Zr2TiHfO8 (I-42m), +1.5% uniaxial strain parallel to [001] by r2SCAN -> electron effective mass 3.00 electron masses